compound  space group  case  functional  result
orthorhombic BaCuInSn$_{2}$  #44  -  r²SCAN  electronic density of states near the Fermi level (within about 0.2 eV) 0.277 states/eV per atom; polarization-averaged intraband plasma energy 3.944 eV; orientationally averaged ρλ figure of merit 24.94 10⁻¹⁶ Ω m²
hexagonal HfAgSi  #187  -  r²SCAN  electronic density of states near the Fermi level (within about 0.2 eV) 0.471 states/eV per atom; mean carrier speed at the Fermi energy 3.179 10⁵ m/s; polarization-averaged intraband plasma energy 2.921 eV; c-axis Drude plasma frequency 3.412 eV; orientationally averaged ρλ figure of merit 20.83 10⁻¹⁶ Ω m²; basal-plane ρλ 29.65 10⁻¹⁶ Ω m²
monoclinic LiO$_{8}$  #8  under 6 GPa pressure  DFT-LDA  electronic density of states near the Fermi level (within about 0.2 eV) 0.222 states/eV per atom
tetragonal Ti$_{2}$FeIr$_{2}$PtAl$_{2}$  #115  -  r²SCAN  electronic density of states near the Fermi level (within about 0.2 eV) 0.317 states/eV per atom; spin polarization ratio near the Fermi energy 44.19 %; largest on-site spin moment 1.448 μB
trigonal ZrTi$_{2}$S$_{3}$Se$_{3}$  #156  -  vdW-DF  electronic density of states near the Fermi level (within about 0.2 eV) 0.225 states/eV per atom
Ca2AuZn2  Immm  -  vdW-DF-cx  electronic density of states near the Fermi level (within about 0.2 eV) 0.601 states/eV per atom
hexagonal MoNi$_{3}$  #194  -  DFT-LDA  electronic density of states near the Fermi level (within about 0.2 eV) 1.045 states/eV per atom
rhombohedral PdNiO$_{2}$  #166  -  TM  electronic density of states near the Fermi level (within about 0.2 eV) 0.629 states/eV per atom; mean carrier speed at the Fermi energy 2.968 10⁵ m/s